Computed values

r2SCAN meta-GGA predicts that NdTm$_{3}$S$_{6}$ in P2$_{1}$/m has a S rms vibrational amplitude per axis at 0 K of 5.0 pm, a S rms vibrational amplitude per axis at 300 K of 8.7 pm, a Nd rms vibrational amplitude per axis at 0 K of 3.5 pm, a Nd rms vibrational amplitude per axis at 300 K of 8.2 pm, a Tm rms vibrational amplitude per axis at 0 K of 3.4 pm and a Tm rms vibrational amplitude per axis at 300 K of 8.6 pm. r2SCAN meta-GGA gives ZnAs2 in P21/c a Zn rms vibrational amplitude per axis at 0 K of 4.7 pm, a Zn rms vibrational amplitude per axis at 300 K of 10.4 pm, an As rms vibrational amplitude per axis at 0 K of 4.1 pm and an As rms vibrational amplitude per axis at 300 K of 9.1 pm. r2SCAN meta-GGA gives ScAl$_{3}$N$_{4}$ in Cm a N rms vibrational amplitude per axis at 0 K of 5.0 pm, a N rms vibrational amplitude per axis at 300 K of 6.5 pm, an Al rms vibrational amplitude per axis at 0 K of 4.3 pm, an Al rms vibrational amplitude per axis at 300 K of 6.1 pm, a Sc rms vibrational amplitude per axis at 0 K of 3.9 pm and a Sc rms vibrational amplitude per axis at 300 K of 6.2 pm. r2SCAN meta-GGA predicts that Cd$_{8}$Te$_{7}$Se in F$\bar{4}$3m has a Se rms vibrational amplitude per axis at 0 K of 4.6 pm, a Se rms vibrational amplitude per axis at 300 K of 12.6 pm, a Cd rms vibrational amplitude per axis at 0 K of 4.8 pm, a Cd rms vibrational amplitude per axis at 300 K of 15.1 pm, a Te rms vibrational amplitude per axis at 0 K of 4.2 pm and a Te rms vibrational amplitude per axis at 300 K of 12.9 pm. r2SCAN meta-GGA gives stannite Cu$_{2}$BeSnS$_{4}$ a Sn rms vibrational amplitude per axis at 0 K of 3.8 pm and a Sn rms vibrational amplitude per axis at 300 K of 8.6 pm. r2SCAN meta-GGA gives Zn$_{2}$Mo$_{3}$O$_{8}$ in P6$_{3}$mc an O rms vibrational amplitude per axis at 0 K of 5.1 pm, an O rms vibrational amplitude per axis at 300 K of 7.0 pm, a Zn rms vibrational amplitude per axis at 0 K of 4.0 pm, a Zn rms vibrational amplitude per axis at 300 K of 7.2 pm, a Mo rms vibrational amplitude per axis at 0 K of 3.0 pm and a Mo rms vibrational amplitude per axis at 300 K of 5.4 pm. r2SCAN meta-GGA gives Ba$_{5}$SrO$_{6}$ in C2/m an O rms vibrational amplitude per axis at 0 K of 7.1 pm, an O rms vibrational amplitude per axis at 300 K of 11.3 pm, a Sr rms vibrational amplitude per axis at 0 K of 4.2 pm, a Sr rms vibrational amplitude per axis at 300 K of 9.2 pm, a Ba rms vibrational amplitude per axis at 0 K of 3.9 pm and a Ba rms vibrational amplitude per axis at 300 K of 9.6 pm. r2SCAN meta-GGA gives Ag2GaBS4 in I-4 a B rms vibrational amplitude per axis at 0 K of 6.0 pm, a B rms vibrational amplitude per axis at 300 K of 9.4 pm, a S rms vibrational amplitude per axis at 0 K of 5.1 pm, a S rms vibrational amplitude per axis at 300 K of 10.3 pm, a Ga rms vibrational amplitude per axis at 0 K of 4.3 pm and a Ga rms vibrational amplitude per axis at 300 K of 9.7 pm. r2SCAN meta-GGA gives Cu$_{2}$CdSiS$_{4}$ in Pmn2$_{1}$ a Si rms vibrational amplitude per axis at 0 K of 4.7 pm, a Si rms vibrational amplitude per axis at 300 K of 8.4 pm, a S rms vibrational amplitude per axis at 0 K of 5.0 pm, a S rms vibrational amplitude per axis at 300 K of 9.4 pm, a Cu rms vibrational amplitude per axis at 0 K of 5.4 pm and a Cu rms vibrational amplitude per axis at 300 K of 12.4 pm. r2SCAN meta-GGA gives Sr2ZnS3 in Pnma a S rms vibrational amplitude per axis at 0 K of 5.3 pm, a S rms vibrational amplitude per axis at 300 K of 9.5 pm, a Zn rms vibrational amplitude per axis at 0 K of 4.6 pm, a Zn rms vibrational amplitude per axis at 300 K of 9.9 pm, a Sr rms vibrational amplitude per axis at 0 K of 4.4 pm and a Sr rms vibrational amplitude per axis at 300 K of 10.0 pm. r2SCAN meta-GGA gives calcium peroxide in Pna2$_{1}$ (remark: The zero-point shift is larger than 1.5 eV, far beyond any that we have tested, so it's doubtful) an O rms vibrational amplitude per axis at 0 K of 6.0 pm, an O rms vibrational amplitude per axis at 300 K of 8.9 pm, a Ca rms vibrational amplitude per axis at 0 K of 4.6 pm and a Ca rms vibrational amplitude per axis at 300 K of 7.7 pm. r2SCAN meta-GGA gives clinosafflorite (cobalt diarsenide) (remark: By 300 K the gap moves by over half of itself, which is too much for a theory of second order) a Co rms vibrational amplitude per axis at 0 K of 3.5 pm, a Co rms vibrational amplitude per axis at 300 K of 5.7 pm, an As rms vibrational amplitude per axis at 0 K of 3.6 pm and an As rms vibrational amplitude per axis at 300 K of 6.3 pm. r2SCAN meta-GGA predicts that antifluorite sodium selenide has a Na rms vibrational amplitude per axis at 0 K of 7.1 pm, a Na rms vibrational amplitude per axis at 300 K of 13.6 pm, a Se rms vibrational amplitude per axis at 0 K of 4.7 pm and a Se rms vibrational amplitude per axis at 300 K of 11.2 pm. r2SCAN meta-GGA predicts that InAlP$_{2}$ in I$\bar{4}$2d has an Al rms vibrational amplitude per axis at 0 K of 5.1 pm, an Al rms vibrational amplitude per axis at 300 K of 8.6 pm, a P rms vibrational amplitude per axis at 0 K of 4.8 pm, a P rms vibrational amplitude per axis at 300 K of 8.4 pm, an In rms vibrational amplitude per axis at 0 K of 3.9 pm and an In rms vibrational amplitude per axis at 300 K of 9.1 pm. r2SCAN meta-GGA predicts that 2H-tungsten diselenide in P6$_{3}$/mmc has a Se rms vibrational amplitude per axis at 0 K of 3.6 pm, a Se rms vibrational amplitude per axis at 300 K of 7.3 pm, a W rms vibrational amplitude per axis at 0 K of 2.7 pm and a W rms vibrational amplitude per axis at 300 K of 6.5 pm. r2SCAN meta-GGA predicts that Cu$_{3}$GaAl$_{2}$Se$_{6}$ in C2 has a Se rms vibrational amplitude per axis at 0 K of 4.2 pm and a Se rms vibrational amplitude per axis at 300 K of 9.4 pm. r2SCAN meta-GGA predicts that Zr3GeO8 in I-42m has an O rms vibrational amplitude per axis at 0 K of 5.4 pm, an O rms vibrational amplitude per axis at 300 K of 7.6 pm, a Ge rms vibrational amplitude per axis at 0 K of 3.3 pm, a Ge rms vibrational amplitude per axis at 300 K of 5.8 pm, a Zr rms vibrational amplitude per axis at 0 K of 3.2 pm and a Zr rms vibrational amplitude per axis at 300 K of 6.0 pm. r2SCAN meta-GGA gives 2H-MoS2 in P63/mmc a S rms vibrational amplitude per axis at 0 K of 4.4 pm, a S rms vibrational amplitude per axis at 300 K of 7.3 pm, a Mo rms vibrational amplitude per axis at 0 K of 3.1 pm and a Mo rms vibrational amplitude per axis at 300 K of 6.2 pm. r2SCAN meta-GGA gives monoclinic Cu$_{2}$SiS$_{3}$ in Cc a Si rms vibrational amplitude per axis at 0 K of 4.8 pm, a Si rms vibrational amplitude per axis at 300 K of 8.2 pm, a S rms vibrational amplitude per axis at 0 K of 4.9 pm, a S rms vibrational amplitude per axis at 300 K of 8.8 pm, a Cu rms vibrational amplitude per axis at 0 K of 5.3 pm and a Cu rms vibrational amplitude per axis at 300 K of 12.1 pm. r2SCAN meta-GGA gives YCuSnS3 in P21/m a S rms vibrational amplitude per axis at 0 K of 5.3 pm, a S rms vibrational amplitude per axis at 300 K of 10.4 pm, a Cu rms vibrational amplitude per axis at 0 K of 5.4 pm, a Cu rms vibrational amplitude per axis at 300 K of 12.9 pm, an Y rms vibrational amplitude per axis at 0 K of 4.1 pm and an Y rms vibrational amplitude per axis at 300 K of 9.8 pm. r2SCAN meta-GGA predicts that Mg$_{3}$MoO$_{6}$ in R3 has an O rms vibrational amplitude per axis at 0 K of 5.4 pm, an O rms vibrational amplitude per axis at 300 K of 7.4 pm, a Mg rms vibrational amplitude per axis at 0 K of 5.0 pm, a Mg rms vibrational amplitude per axis at 300 K of 7.4 pm, a Mo rms vibrational amplitude per axis at 0 K of 3.1 pm and a Mo rms vibrational amplitude per axis at 300 K of 5.7 pm. r2SCAN meta-GGA predicts that LaYV2O8 in I-4m2 has an O rms vibrational amplitude per axis at 0 K of 6.2 pm, an O rms vibrational amplitude per axis at 300 K of 10.2 pm, a V rms vibrational amplitude per axis at 0 K of 3.8 pm, a V rms vibrational amplitude per axis at 300 K of 7.2 pm, an Y rms vibrational amplitude per axis at 0 K of 3.7 pm and an Y rms vibrational amplitude per axis at 300 K of 7.4 pm. r2SCAN meta-GGA gives hexagonal lithium peroxide in P6$_{3}$/mmc a Li rms vibrational amplitude per axis at 0 K of 8.0 pm, a Li rms vibrational amplitude per axis at 300 K of 10.4 pm, an O rms vibrational amplitude per axis at 0 K of 5.8 pm and an O rms vibrational amplitude per axis at 300 K of 8.4 pm. r2SCAN meta-GGA gives shandite Co$_{3}$InSnS$_{2}$ a Sn rms vibrational amplitude per axis at 0 K of 3.9 pm and a Sn rms vibrational amplitude per axis at 300 K of 9.4 pm.